beta-Si3N4 (P63/m), (0001) surface, 7.3 Å film by HSEsol => E_vac − E_CBM 3.51 eV; vs lab value: Si3N4 (amorphous): electron affinity 2.1 eV
orthorhombic Ta2O5 (Pmmn), (010) surface plane, 6.6-Å-thick slab by PBE => E_vac − E_CBM 3.59 eV; vs lab value: Ta2O5 (phase not stated): electron affinity 3.3 eV
monoclinic InAlS3 (Cm), two-dimensional crystal, 1 ML by r²SCAN+D4 (remark: doubtful) => E_vac − E_CBM 5.14 eV
trigonal MgHgZn2O4 (P3m1), (11-20) surface plane, 5.0-Å-thick slab by PBE => E_vac − E_CBM 4.42 eV
rhombohedral HfSiC2 (R3m), (11-20) surface plane, 5.0-Å-thick slab by r2SCAN => E_vac − E_CBM 3.55 eV
monoclinic In3GaSe3S (Pm), two-dimensional crystal, layer count 2 by PBE+D3(BJ) => E_vac − E_CBM 4.59 eV
tetragonal ordered Ga0.5Al0.5N (P4/mmm), (110) surface plane, 4.1-Å-thick slab by HSE06@PBE => E_vac − E_CBM 3.02 eV
ZnO, film with its surfaces parallel to the (10-10) planes, ≈11 Å thick, Zn → Mg substitution at the outermost Zn sites by PBE => E_vac − E_CBM 3.91 eV
orthorhombic SiO2 (C2221), (110) surface plane, 4.4-Å-thick slab by PBEsol => E_vac − E_CBM 2.75 eV; vs lab value: SiO2 (amorphous): electron affinity 0.9 eV (300 K, approximate)
AlBN2, film with its surfaces parallel to the (11-20) planes, thickness ≈ 7 Å, indices referred to the ordered cell by PBE => E_vac − E_CBM 2.49 eV
monoclinic MgWO4, (010) surface plane, 17.3-Å-thick slab by HSE06 => E_vac − E_CBM 3.23 eV
SrS, film with its surfaces parallel to the (110) planes, ≈8 Å thick, Sr → Ba substitution at the outermost Sr sites by optB88-vdW => E_vac − E_CBM 1.86 eV